Crystal & Space group & Case & Functional & Remark & Result & observed \\
\hline
InSiAsO$_6$ & P312, #149 & (2$\bar{1}$$\bar{1}$2) surface & r²SCAN & - & E$_{vac}$ − E$_{VBM}$ 7.27 eV & - \\
NaCrGe$_2$O$_6$ & C2/c, #15 & - & r2SCAN+U & - & bulk modulus 100 GPa & - \\
Ba$_6$NiGe$_{14}$Si$_9$O$_{54}$ & P3, #143 & - & r²SCAN & - & average volume per atom 13.5 Å³/atom & - \\
TaOI$_3$ & P2$_1$/m, #11 & - & r2SCAN+rVV10 & - & theoretical smallest direct gap 1.84 eV & - \\
Li$_2$AgAs & Pnma, #62 & - & r2SCAN+rVV10 & - & ΔH$_f$ -0.46 eV/atom & - \\
Ba3Rh2O9 & P63/mmc & - & HSE & - & theoretical bandgap 2.03 eV & - \\
Ba4Pt3Si20 & Pm-3n & (210) surface & r²SCAN & - & surface formation energy 0.99 J m-2 & - \\
PbB$_2$O$_4$ & Pccn, #56 & neutral oxygen vacancy, at the O-rich extreme & r²SCAN & - & energy of formation 5.59 eV & - \\
Sc2Zr3MoN6 & Cmmm & - & GGA-PBEsol & - & average volume per atom 11.2 Å³/atom & - \\
K$_2$PdSi$_5$S$_{12}$ & P4/mbm, #127 & - & r²SCAN & - & crystal density 2.13 g/cc; energy above the convex hull of competing phases -2 meV per atom; cohesive energy 4.14 eV/atom & - \\
ScAsO$_4$ & P2$_1$/c, #14 & (11$\bar{1}$) surface & band alignment in G0W0 (on r2SCAN's bands) & - & G0W0 ionization potential 8.30 eV; E$_{vac}$ − E$_{CBM}$ (G0W0, most stable face) 3.85 eV & - \\
KNa$_2$PO$_4$ & I$\bar{4}$2m, #121 & - & r2SCAN, with faces that a learned potential relaxed and DFT didn't & - & energy of formation of a 5 nm nanocrystal based on surface slabs optimised with an ML potential instead of DFT -2.317 eV/atom & - \\
wurtzite AlN & P63mc & - & DFT-LDA & - & magnetic moment per atom 0.00 μB per atom & - \\
PbY8Ta3O21 & C2 & (11-1) surface & r²SCAN & - & surface formation energy 1.14 J m-2 & - \\
BaAc$_6$Sb$_4$Te$_2$Se & I4/mmm, #139 & - & GGA-PBEsol & - & shear elastic modulus 28 GPa; modulus of elasticity in tension 71 GPa & - \\
CuGe & P2$_1$3, #198 & (221) surface & r²SCAN & perhaps lowered by a distortion & surface formation energy 0.17 J m-2 & - \\
Na$_2$GeO$_3$ & Cmc2$_1$, #36 & interstitial hydrogen & the study of a defect in DD-RSH-CAM (with r2SCAN's lattice and size correction) & - & DD-RSH-CAM donor level of H$_i$ below the conduction band minimum 1.70 eV; defect acceptor ionization energy E$_A$ − E$_V$ from DD-RSH-CAM 6.19 eV; min(E$_T$ − E$_V$, E$_C$ − E$_T$) for the deepest defect level in DD-RSH-CAM 1.70 eV; formation energy of interstitial H⁺ with the Fermi level at the valence band maximum (DD-RSH-CAM, H$_2$ gas reference) -3.99 eV & - \\
Nb$_{10}$ZnAl$_4$ & P2/m, #10 & (100) surface & r²SCAN & - & surface formation energy 2.36 J m-2 & - \\
zinc-blende LiF & F-43m & - & r²SCAN & - & magnetic moment per atom 0.00 μB per atom & - \\
CaCo$_2$Te$_3$O$_8$Cl$_2$ & P2$_1$/c, #14 & - & r2SCAN+U+rVV10 & - & E$_{exfol}$ 20.4 meV Å⁻² & - \\
ZrTi2O6 & P1 & - & HSE & - & theoretical smallest direct gap 4.44 eV; theoretical E$_{gap}$ with SO coupling 4.44 eV; crystal density 4.83 g/cc; energy above the convex hull of competing phases 46 meV per atom & ZrTi2O6 (srilankite, Pbcn): density 4.77 g/cm³ \\
KBa$_6$TiRu$_4$O$_{18}$ & P$\bar{3}$m1, #164 & - & r2SCAN+rVV10 & the magnetic order is undecided & largest local moment 1.30 μB; μ_0M_s 0.00 T; absolute value of the spin polarization at E$_F$ 0.00 %; energy by which FM order is favored over the best competing order -150 meV per magnetic atom & - \\
GdMg$_{11}$GaSi$_{11}$O$_{36}$ & Pm, #6 & - & r²SCAN & - & ΔH$_f$ -2.80 eV/atom & - \\
MnSc$_2$UHfN$_5$ & Cm, #8 & - & r²SCAN & - & theoretical bandgap 0.00 eV & - \\
NaInO$_2$ & R$\bar{3}$m, #166 & substitutional calcium impurity at the indium site & r2SCAN, against HSE06's band edges & - & acceptor transition level relative to the valence band maximum 1.09 eV; distance of the deepest charge transition level from the closer band edge 1.09 eV & - \\
W$_2$GaGeSi$_2$ & Aem2, #39 & (010) surface & r²SCAN & - & work function φ 4.25 eV & - \\
CoTaTe$_2$ & P2$_1$/c, #14 & - & r2SCAN+rVV10 & - & ΔH$_f$ -0.30 eV/atom & - \\
MnPd15Se31I & P1 & - & r2SCAN+rVV10 & - & average volume per atom 22.0 Å³/atom & - \\
Ba$_3$Sr$_2$(O$_2$)$_4$F$_2$ & C2/m, #12 & - & r²SCAN & - & ΔH$_f$ -2.50 eV/atom & - \\
Lu$_3$BiS$_6$ & P2$_1$/m, #11 & - & HSE & - & theoretical bandgap 2.27 eV & - \\
Cu2ZnGeO4 & Pc & - & HSE & - & ΔH$_f$ -1.13 eV/atom & - \\
W5Ge2 & I4/mmm & - & r²SCAN & - & magnetic moment per atom 0.00 μB per atom & - \\